First-principles data

F2 I1 O2 Rb1(100) surface [No. 29] by r²SCAN+rVV10 → surface energy 0.3 J/m²
ScMo2O6 [P21] by Boltzmann equation in the hybrid HSE06 → HSE06 BTE fraction of phonon thermal conductivity arising from intermode tunneling at 300 K 6.57 %, mean relative phonon linewidth at 300 K (BTE, HSE06) 1.90 %